DFT results

| Crystal | Symmetry | Theory | Remark | Result | experiment |
|---|---|---|---|---|---|
| RbBiOsO6 | P312 | r2SCAN shifted to the HSE06 gap | - | static index of refraction (electronic only) 3.24; electronic part of the relative permittivity (ε_el) 10.5; birefringence Δn at long wavelengths 1.537; birefringence (λ = 589 nm) 1.930; direct absorption edge (α = 1 μm⁻¹) 1.36 eV; calculated absorption onset energy minus bandgap 0.15 eV | - |
| Ag2CrO5 | C2/c | r2SCAN | - | net magnetic moment μ 0.00 μ_B/atom | - |
| CdTm2S4 thiospinel | - | HSE06 | 4f levels left out | calculated bandgap 2.14 eV | optical gap = 2.4 eV (spinel, approximate, optical absorption) |
| GdRbF4 | P4/mmm | r2SCAN + SOC | - | magnetization due to electron spin 0.81 T | - |
| VAlSr2O6 | Fm-3m | r2SCAN | - | energy separation between the two highest valence bands 0.00 eV | - |
| Nb2RaCs2O7 | C2/m | r2SCAN | - | electron band mass 1.00 mₑ | - |
| Sc6Ge2BiSe3 | C2/m | r2SCAN | - | average volume per atom 21.9 Å³ per atom | - |
| MnTiC | P-62m | r2SCAN | - | N_3d(E_F) of Ti in states/(eV·Ti atom) 0.16; N_3d(E_F) of Mn in states/(eV·Mn atom) 0.52; N_2p(E_F) of C in states/(eV·C atom) 0.096 | - |